## CsSr2BiO5 in Immm
evGW0@r²SCAN results
50th-percentile optical transition energy: 10.13 eV

## ScGeNbO6 in P42nm, Fe at the Ge position, 25% Fe
r²SCAN+rVV10 results
net magnetic moment of the simulation cell (spin only): 4 μB
maximum local spin moment: 3.259 μB

## Ti5C4O in R-3m, neutral C vacancy (site 1 of 2), 40-atom cell
HSE results
density of states within about 0.4 eV of the Fermi energy: 0.258 states/eV per atom

## MgZn4Se5 in I-4
LDA results
orientationally averaged effective hole mass (harmonic average): 0.233 m_e